DFT results

RPBE//rev-vdW-DF2 predicts that the reaction Al(CH3CH(CH3)O)Cl2* → AlCl2* + CH3CH(CH3)O* on Al-terminated γ-TiAl(110) has an Ea from the adsorbed reactant of 0.89 eV and an energy of the activated complex relative to the reactant in the gas phase of -0.59 eV.
transition-state theory on optB88-vdW//r²SCAN+rVV10 predicts that the reaction HfCp(NMe2)3 → Hf(NMe2)3* + C5H5* (HfCp(NMe2)3 = (cyclopentadienyl)tris(dimethylamido)hafnium) on clean (110) surface of molybdenum (lateral cell area 1.12 nm², under 10 Pa of gas) (remark: r2SCAN+rVV10 missed its lab check on sticking probabilities; a higher saddle may lie on the way; crowded by its periodic images; the saddle covers only part of the step; with estimated vibrations) has a log10 of the forward rate constant from the adsorbed state (s⁻¹) at 250 °C of 4.9.
ωB97X-D3(BJ) gives gaseous WF2⁺ (quartet, cation of: tungsten difluoride) a W Hirshfeld charge of 1.16 e, a Hirshfeld charge q(F) per atom of -0.08 e, a Hirshfeld spin density on W of 2.98 and a Hirshfeld spin density on each fluorine atom of 0.01.
LDA predicts that antipolar orthorhombic (Pbca) ZrO2 with Sc on 6.25% of the cation sites and compensating vacancies on 1.56% of the O sites (clamped to the polar phase's (001) plane at +1% biaxial strain, in its own lowest orientation, one quasi-random Zr30Sc2O63 cell) (remark: not checked against measurements) has a shortest pseudocubic lattice parameter of 4.953 angstrom, an intermediate pseudocubic lattice parameter of 5.065 angstrom and a longest pseudocubic lattice parameter of 5.253 angstrom.